Calculated properties

At the DFT (LDA) level, InGaBAlP4 (Pm) (-2.4% uniaxial strain along [001]) shows an E_strained − E_unstrained of 5.177 meV per atom and a uniaxial stress (+ tensile, − compressive) of -3.650 GPa.
According to DFT-r2SCAN, MgZnPb2As4 (I-4) has a formation enthalpy of -0.20 eV/atom.